Computed values

| Crystal | Symmetry | Case | Theory | Remark | Result |
|---|---|---|---|---|---|
| Cl-loss channel forming VO2⁻ in DEA to gaseous VO2Cl | - | - | B2GP-PLYP-D3(BJ)//ωB97X-D3(BJ) | not checked against measurements | 0 K thermochemical limit for the reaction 3.06 eV |
| am-InGaZnO4 | - | O atom (bonded to 3 In; 3.11 Å from the defect) at an O vacancy holding one H (charge -1; as H on metal; the missing O was bonded to 2 In and 1 Ga; nearest metals Ga at 2.1 Å, Ga at 2.3 Å, In at 2.6 Å, In at 2.8 Å and In at 3.5 Å) | LAK on r2SCAN geometries | such values missed their lab check; a learned potential made the glass; it may ionize in a larger cell; metals trap two of the electrons, and in HSE06 such forms are almost never as stable as charge +1 | oxygen-17 quadrupolar coupling C_Q 3.43 MHz |
| Mo(110)/a-SiO2/Mo(110) stack with 1.8 extra O atoms per nm² | - | model's 5 O atoms bonded to two Mo and one Si in the amorphous SiO2 in a stack | PBEsol on r2SCAN geometries | atoms' shifts narrowly missed their lab check; one small model of the interface; the stack has a lower, rebuilt form; the shift's zero is unsure by a few tenths of an eV | mean O 1s binding energy shift in the initial-state approximation, relative to the average binding energy in amorphous SiO2 at 3–5.5 Å from the metal 0.31 eV; lower end of the range of initial-state O 1s XPS shifts relative to the mean line 3 to 5.5 Å away from the metal in amorphous SiO2 0.08 eV; highest oxygen 1s core-level binding-energy shift (initial state) from the average over the amorphous SiO2 region 3 to 5.5 Å from the metal 0.40 eV |
| gaseous AlBrI2 | - | name: bromodiiodoaluminium | B2GP-PLYP-D3(BJ)//ωB97X-D3(BJ) | - | vertical ionization energy 9.69 eV; AIE 9.41 eV |
| reaction SeBr3(g) + e⁻ → SeBr2(g) + Br⁻(g) | - | - | B2GP-PLYP-D3(BJ)//ωB97X-D3(BJ) | not checked against measurements | 0 K thermochemical limit for the reaction -2.52 eV |
| dissociation of [Zn(C3H4N2)(H2O)5]²⁺ into [Zn(C3H4N2)(OH)(H2O)3]⁺, H2O and H⁺ in water | - | ligand, in any protonation state: imidazole | LC-ωPBE-D3(BJ)/SMD//B3LYP-D4 with no outer waters and a literature proton hydration energy | the same calculation in ωB97M-V/SMD missed its lab check; the method's mean absolute error on like measurements is 4.1 log units | acid dissociation constant (pKa) at 25 °C 7.7 |
| gas-phase dissociative electron attachment e⁻ + Mo(acac)2 → Mo(acac)⁻ + acac | - | acac: acetylacetonato | r2SCAN-D4//ωB97X-D3(BJ) | not checked against measurements; a ground state's spin is unsure | 0 K thermochemical limit for the reaction 4.47 eV |
| monoclinic ZrO2, space group P21/c, doped with aluminum (6.25% of cation sites) and containing 1.56% compensating oxygen vacancies | - | clamped to the polar phase's (111) plane at +2% biaxial strain, in its own lowest orientation, one quasi-random Zr30Al2O63 cell | r2SCAN+rVV10 | - | calculated density 5.865 g/cm^3; effective polar phonon frequency 322 cm⁻¹ |
| isolated neutral Ne–I atom pair | - | lowest electronic state found, classical scattering by the repulsive part of the potential, by centre-of-mass energy | scalar-relativistic LDA | not checked against measurements | σm at 100 eV 3.46 Å²; σm at 300 eV 2.11 Å²; σm at 1000 eV 1.04 Å²; σm at 3000 eV 0.487 Å² |
| monoclinic gallium sesquioxide | - | Sb diffusing interstitially, path: the lowest for long-range travel along one line, charge +3 | r2SCAN | a rival form or path lies close; not checked against measurements | migration volume ΔVm = ∂Em/∂P 9.3 Å^3; biaxial strain sensitivity of the activation energy for migration, (001) plane, tension positive -280 meV/%; strain coefficient of the migration energy under uniaxial tension along [100] -133 meV/% |
| YAG (yttrium aluminium garnet) | Ia-3d | Y-site Sn (Sn(Y)) | DD-RSH-CAM | the host's gap may be too wide; this method missed its lab check | (+/-) defect level above the top of the valence band 5.12 eV; (+/-) defect level below the bottom of the conduction band 2.96 eV |
| adatom on Cu(111) | - | reaction Cu* + 2 HCl(g) + pyridine(g) → CuCl2(py)(g) + H2(g) (py = pyridine) at the added Cu atom (originally bonded to 3 Cu), 1.37 nm² cell | rev-vdW-DF2//r2SCAN+rVV10 | not checked against measurements | net reaction energy per atom removed -0.68 eV |